Simulation summary

N on O's site next to a vacancy of O in rutile SnO2 (space group P42/mnm) was studied in HSE06 hybrid DFT (remark: N_O–v_O(+6) may not be converged; the host may rearrange around N_O–v_O(+6)), where its ε(2+/6+) − E_v equals 0.20 eV and its E_c − ε(2+/6+) equals 2.64 eV.
Within r2SCAN meta-GGA, GdY15O24(001) surface (space group C2, #5) (top layer YO3, then 2 Y, from the bulk band edges) is found to have an EA of 0.53 eV.
Within HSE06 hybrid DFT, a nickel atom occupying a mercury lattice site in cinnabar (HgS) is found to have an ε(-/0) − E_v of 1.89 eV and an E_c − ε(-/0) of 0.41 eV.
Within RPA+ on HSE06's orbitals, Zr migration by the vacancy mechanism in TiO2 (rutile, on Ti's site, paired with a vacancy of Ti, charge -4) (remark: this method missed its lab check) is found to have a migration energy along the [0 0 1] direction of 2.26 eV.